Calculated properties

Crystal & Space group & System & Method & Remark & net magnetic moment μ [μB/atom] & observed \\
\hline
Ti₃Co₈Al & #156 & - & DFT (r2SCAN) & doubtful & 0.8 & - \\
Fe3Al & Fm-3m & +1% biaxial strain in the (111) plane & DFT (PBEsol) & - & 1.5 & unstrained Fe3Al (Fm-3m): saturation moment per atom = 1.3 μB \\
Cr₂Pt₂AgAu₃ & #69 & - & DFT (PBEsol) & - & 1.0 & - \\
YCoF₆ & #148 & - & DFT (r2SCAN) & - & 0.5 & - \\